Computed values

* Ti2Ge2N5 in P-3m1, no. 164: r²SCAN magnetization M 0.0 Bohr magnetons per atom
* Ag2Bi4O7 in Cc, no. 9: optB86b-vdW magnetization M 0.0 Bohr magnetons per atom
* D0a TiCu3: r²SCAN magnetization M 0.0 Bohr magnetons per atom
* LuZrCdTl5 in P4/mmm, no. 123: r²SCAN magnetization M 0.0 Bohr magnetons per atom
* ScTaO4 in P-421m, no. 113: r²SCAN magnetization M 0.0 Bohr magnetons per atom
* Li2SnSe2Cl2 in P-3m1, no. 164: r²SCAN magnetization M 0.0 Bohr magnetons per atom
* Fe2Al3Te2 in P2/m, no. 10: r²SCAN magnetization M 0.0 Bohr magnetons per atom
* BeZn8As6 in P21, no. 4: r²SCAN magnetization M 0.0 Bohr magnetons per atom
* MoRuB4 in Pmmn: r²SCAN magnetization M 0.0 Bohr magnetons per atom
* hcp Hf: r²SCAN magnetization M 0.0 Bohr magnetons per atom
* Li2Cu in Fmmm: r²SCAN magnetization M 0.0 Bohr magnetons per atom
* NiPd3O4 in Pnnm, no. 58: r²SCAN+U magnetization M 0.0 Bohr magnetons per atom
* Ac2BiO2 in Cmcm, no. 63: r²SCAN+rVV10 magnetization M 0.0 Bohr magnetons per atom
* PrW2Si2C in P4/mmm, no. 123: r²SCAN (remark: 4f moments left out) magnetization M 0.0 Bohr magnetons per atom
* Ba2La2MgTi3O12 in R-3m: r²SCAN magnetization M 0.0 Bohr magnetons per atom
* TlDyI3Br in Pc, no. 7: r²SCAN+rVV10 (remark: 4f moments left out) magnetization M 0.0 Bohr magnetons per atom